Calculated properties

Within r2SCAN+SOC, Cs2K3NaBr6 (C2/m, #12) is found to have a VB spin splitting of 0.00 meV, a valence-band spin-splitting coefficient α of 0.00 eV Å, a SOC-induced conduction-band spin splitting of 0.00 meV and a k-linear conduction-band spin-splitting coefficient of 0.00 eV Å.
K3ScF6 (P21/c, #14) was studied in r2SCAN+SOC, where its VB spin splitting equals 0.00 meV, its valence-band spin-splitting coefficient α equals 0.00 eV Å, its SOC-induced conduction-band spin splitting equals 0.00 meV and its k-linear conduction-band spin-splitting coefficient equals 0.00 eV Å.
Li3BrCl2 (Fdd2) was studied in r2SCAN+SOC, where its VB spin splitting equals 0.00 meV and its SOC-induced conduction-band spin splitting equals 0.00 meV.
Na2Tl2B10O17 (C2/c, #15) was studied in r2SCAN+SOC, where its VB spin splitting equals 0.00 meV, its valence-band spin-splitting coefficient α equals 0.00 eV Å, its SOC-induced conduction-band spin splitting equals 0.00 meV and its k-linear conduction-band spin-splitting coefficient equals 0.00 eV Å.
K2TiBr4Cl2 (C2/m) was studied in r2SCAN+SOC, where its VB spin splitting equals 0.00 meV, its valence-band spin-splitting coefficient α equals 0.00 eV Å, its SOC-induced conduction-band spin splitting equals 0.00 meV and its k-linear conduction-band spin-splitting coefficient equals 0.00 eV Å.
Within r2SCAN+SOC, Rb2ThUN4 (P2/m, #10) is found to have a VB spin splitting of 0.00 meV, a valence-band spin-splitting coefficient α of 0.00 eV Å, a SOC-induced conduction-band spin splitting of 0.00 meV and a k-linear conduction-band spin-splitting coefficient of 0.00 eV Å.
potassium tetrafluoroargentate(III) (I4/mcm, #140) was studied in r2SCAN+SOC, where its VB spin splitting equals 0.00 meV, its valence-band spin-splitting coefficient α equals 0.00 eV Å, its SOC-induced conduction-band spin splitting equals 0.00 meV and its k-linear conduction-band spin-splitting coefficient equals 0.00 eV Å.
Within r2SCAN+SOC, C20H18Br4Cl2I2N2O2 (P-1, #2) is found to have a VB spin splitting of 0.00 meV, a valence-band spin-splitting coefficient α of 0.00 eV Å, a SOC-induced conduction-band spin splitting of 0.00 meV and a k-linear conduction-band spin-splitting coefficient of 0.00 eV Å.
Lu(SH)S (Cmc21, #36) was studied in r2SCAN+SOC, where its VB spin splitting equals 0.00 meV and its SOC-induced conduction-band spin splitting equals 6 meV.
Ga4CO4 (Cmc21) was studied in r2SCAN+SOC, where its VB spin splitting equals 0.00 meV and its SOC-induced conduction-band spin splitting equals 0.00 meV.
MgCu2P4 (Fddd, #70) was studied in r2SCAN+SOC, where its VB spin splitting equals 0.00 meV, its valence-band spin-splitting coefficient α equals 0.00 eV Å, its SOC-induced conduction-band spin splitting equals 0.00 meV and its k-linear conduction-band spin-splitting coefficient equals 0.00 eV Å.
Within r2SCAN+SOC, CaSF (I4/mmm, #139) is found to have a VB spin splitting of 0.00 meV, a valence-band spin-splitting coefficient α of 0.00 eV Å, a SOC-induced conduction-band spin splitting of 0.00 meV and a k-linear conduction-band spin-splitting coefficient of 0.00 eV Å.
Within r2SCAN+SOC, SrSnSiO5 (C2/c, #15) is found to have a VB spin splitting of 0.00 meV, a valence-band spin-splitting coefficient α of 0.00 eV Å, a SOC-induced conduction-band spin splitting of 0.00 meV and a k-linear conduction-band spin-splitting coefficient of 0.00 eV Å.
Tl4Ce3S8 (R-3m, #166) was studied in r2SCAN+SOC, where its VB spin splitting equals 0.00 meV, its valence-band spin-splitting coefficient α equals 0.00 eV Å, its SOC-induced conduction-band spin splitting equals 0.00 meV and its k-linear conduction-band spin-splitting coefficient equals 0.00 eV Å.
NaSrGaP2 (C2/m, #12) was studied in r2SCAN+SOC, where its VB spin splitting equals 0.00 meV, its valence-band spin-splitting coefficient α equals 0.00 eV Å, its SOC-induced conduction-band spin splitting equals 0.00 meV and its k-linear conduction-band spin-splitting coefficient equals 0.00 eV Å.
C13H17BCl2N2 (Cc, #9) was studied in r2SCAN+SOC, where its VB spin splitting equals 0.00 meV and its SOC-induced conduction-band spin splitting equals 1 meV.